Task: estimate the ωB97M-V/SMD//B3LYP-D4 with no outer waters result for aqueous [Ag(C3H2O4)(OH)]²⁻ (linear, singlet, ligand bound by 1 carboxyl O; ligand, in any protonation state: malonate).
Answer: Wiberg bond order from Ag to the ligand's carboxyl O 0.23 and Wiberg bond order from Ag to hydroxide 0.31